We ran DFT (r2SCAN) on Sn₈GeSi [I-4, No. 82] (remark: without LO-TO splitting) and found that its ω_max(Γ) is 324 cm-1.